First-principles data

## cobalt indium oxide Co4InO8 (F-43m), Ir at the Co position, 1-in-8 replacement
r2SCAN meta-GGA results
N(E) within ~0.4 eV of EF: 0.649 states/eV per atom
spin polarization near the Fermi level: -34.99 %
total magnetization of the cell: 1.996 μ_B
maximum local spin moment: 0.483 μ_B

## VMo3S6Se2 (P3m1), neutral missing S atom (site 3 of 6), 36 atoms per supercell
r2SCAN meta-GGA results
N(E) within ~0.4 eV of EF: 0.171 states/eV per atom
spin polarization near the Fermi level: -30.44 %
total magnetization of the cell: 2.791 μ_B
maximum local spin moment: 0.943 μ_B

## Pt3Se4Te2 (R3), Br at the Te position (site 2 of 2), 1-in-8 replacement
optB88-vdW results
N(E) within ~0.4 eV of EF: 0.363 states/eV per atom

## lanthanum silver silicide LaAg2Si2 (I4/mmm), Al at the Si position, 1-in-10 replacement
HISS results
N(E) within ~0.4 eV of EF: 0.226 states/eV per atom

## Gd-Ni-Ga compound GdNiGa4 (P21/m)
HSE06 hybrid DFT results
N(E) within ~0.4 eV of EF: 0.246 states/eV per atom
spin polarization near the Fermi level: 1.96 %
maximum local spin moment: 7.103 μ_B

## Sn2Ge5 (P-1), P substituting for Ge (site 2 of 5), 1 in 20
DFT-LDA results
N(E) within ~0.4 eV of EF: 0.150 states/eV per atom

## Y4Se3O2 (C2/m), Te substituting for Se (6-fold site), 1 in 9
HSE06 hybrid DFT results
N(E) within ~0.4 eV of EF: 0.274 states/eV per atom

## AgInSe2 (R-3m)
N12 results
N(E) within ~0.4 eV of EF: 0.357 states/eV per atom

## Cu3AsSe4 (P-43m), P substituting for Se, 25% P
HSE06 hybrid DFT results
N(E) within ~0.4 eV of EF: 0.355 states/eV per atom

## BaSrMg2Si2 (P4mm)
DFT (PBEsol) results
N(E) within ~0.4 eV of EF: 0.168 states/eV per atom

## Au-Ag-In compound Au3Ag12In (P4/mmm), neutral Kr interstitial, 32 atoms per supercell
BEEF-vdW results
N(E) within ~0.4 eV of EF: 0.258 states/eV per atom

## Ir8SiO15 (R3), two dopants in close proximity
SG4 results
N(E) within ~0.4 eV of EF: 0.581 states/eV per atom

## SrIrZnSn (R3m), In substituting for Sn, 1 in 8
HSE06 hybrid DFT results
N(E) within ~0.4 eV of EF: 0.368 states/eV per atom

## nickel gold tin antimonide NiAuSnSb (P3m1), Cd at the Sn position, 1-in-9 replacement
WC results
N(E) within ~0.4 eV of EF: 0.471 states/eV per atom

## C15 Cr2Ta
DFT (PBEsol) results
N(E) within ~0.4 eV of EF: 1.051 states/eV per atom

## rock-salt InP (Fm-3m), Pd substituting for In, 1 in 16
BLYP results
N(E) within ~0.4 eV of EF: 0.477 states/eV per atom

## scandium iron ruthenium silicide Sc3FeRu2Si3 (Amm2)
DFT (PBEsol) results
N(E) within ~0.4 eV of EF: 0.421 states/eV per atom
spin polarization near the Fermi level: -2.80 %
maximum local spin moment: 0.526 μ_B
excess enthalpy over a mechanical mixture of P-62m ScRuSi and P-62m ScFeSi: -0.028 meV/atom

## Y-Ru-Ir compound Y4RuIr (C2/c), Pd at the Ir position, 1-in-4 replacement
r2SCAN meta-GGA results
N(E) within ~0.4 eV of EF: 0.804 states/eV per atom

## rock-salt LaSb (Fm-3m), neutral Sb vacancy, 32-atom cell
DFT (PBEsol) results
N(E) within ~0.4 eV of EF: 0.333 states/eV per atom

## La3ScPd12 (P4/mmm), neutral La interstitial, 32-atom cell
DFT (PBEsol) results
N(E) within ~0.4 eV of EF: 0.282 states/eV per atom

## Ti-Co-Cu compound Ti3Co4Cu (R-3m), Pt at the Co position (next to 6 Co, 3 Cu and 5 Ti), 1-in-16 replacement
r2SCAN meta-GGA results
N(E) within ~0.4 eV of EF: 0.604 states/eV per atom
spin polarization near the Fermi level: 10.01 %
total magnetization of the cell: 6.8 μ_B
maximum local spin moment: 1.191 μ_B

## titanium chromium molybdenum carbide Ti2CrMoC4 (P-1), neutral missing Ti atom, 32 atoms per supercell
DFT (PBEsol) results
remark: doubtful: the cells may be in different spin or electronic states, so their differences needn't come from the stated change
N(E) within ~0.4 eV of EF: 0.428 states/eV per atom

## zirconium titanium chromium nitride Zr2Ti2CrN5 (I4/mmm), neutral missing Zr atom, 50 atoms per supercell
r2SCAN+rVV10 results
N(E) within ~0.4 eV of EF: 0.316 states/eV per atom
spin polarization near the Fermi level: 4.85 %
total magnetization of the cell: 14.7 μ_B
maximum local spin moment: 2.689 μ_B

## Mg-Mn-Ni compound Mg2MnNi3 (P63/mmc)
DFT-LDA results
N(E) within ~0.4 eV of EF: 0.676 states/eV per atom
spin polarization near the Fermi level: 11.06 %
maximum local spin moment: 3.367 μ_B